First-principles data

| Formula | Case | Functional | Remark | Result |
|---|---|---|---|---|
| clean GaP(110) | neutral C atom on P's site, 1.25 nm² cell | r2SCAN+rVV10 | - | mean length of the C atom's bonds to the host (in the top atomic layer) 1.97 Å; mean length of the C atom's bonds to the host (in the second atomic layer) 2.01 Å; mean length of the C atom's bonds to the host (in the third atomic layer) 2.03 Å; mean length of the C atom's bonds to the host (in the fourth atomic layer) 2.02 Å; mean length of the C atom's bonds to the host (in the sixth atomic layer) 2.02 Å |
| substitutionally doped 2H-WSe2 (P63/mmc, F on Se, site fraction 6.25%, N_F = 2.0×10²¹ cm⁻³) | bulk layered material, dopants in the neutral charge state, periodically repeated, pristine-host r2SCAN+rVV10 cell, Cs (m) point symmetry at the dopant site, without SOC | r2SCAN on r2SCAN+rVV10 geometries | not checked against measurements; another form is close in energy, and other methods may prefer it; one dopant per cell can't show mixed charge states | number of free carriers per dopant in the host's bands 0.00 |